{"compound": "ReTe2", "space_group": "P-1", "method": "r2SCAN+rVV10", "density [g/cm³]": 9.36, "energy above competing phases [meV/atom]": 64, "cohesive energy [eV/atom]": 4.35, "measured": "ReTe2 (orthorhombic, Pbca): density 9.712 g/cm³ (calculated from lattice constants)"}